formula & symmetry & case & method & remark & axial hyperfine parameter b of ⁹¹Zr (defined by A∥ = a + 2b) [MHz] \\
\hline
baddeleyite (ZrO2) & - & Zr interstitial, charge +1, spin 1/2, about C1 symmetry, nucleus: Zr with 7 O at 2.13 to 2.29 Å and 1 Zr at 2.76 Å, 2.76 Å from the atom with the most spin & HSE06 hybrid DFT & hardly checked against measurements for such a metal; the orbital term is left out, and may be large; the isotropic part lacks core polarization & -14.2 \\
ordered Hf0.5Zr0.5O2 & No. 7 & Cu substitutional on Hf, polar orthorhombic phase, Hf and Zr in alternate (001) planes, charge 0, spin 3/2, about C1 symmetry, nucleus: Zr with 7 O at 2.03 to 2.29 Å, 3.62 Å from the atom with the most spin & DD-PBE0 on HSE06 geometries & hardly checked against measurements for such a metal; a lower, rearranged state exists; the isotropic part lacks core polarization & -0.85 \\